pair of bare Cu(111) and, as its reference, amorphous SiO₂ with 4.1 OH/nm², initial uptake of tetrakis(dimethylamido)zirconium after the inhibitor butanethiol (100 Pa; a layer with a one-molecule gap in each cell wherever it stays), precursor gas at 10 Pa by transition-state theory on r2SCAN+rVV10 (no better than guessing on published processes) (remark: this method missed its lab check on sticking probabilities; first steps on ideal surfaces, not a film's selectivity; one patch of a glass that a learned potential made; the slab has a lower form; this approach missed its lab check on selectivity; uptake on SiO2 may be too high) → log10 of the uptake rate on Cu(111) over that on SiO2 (150 °C) -33.8, log10 of the uptake rate on Cu(111) over that on SiO2 (250 °C) -28.9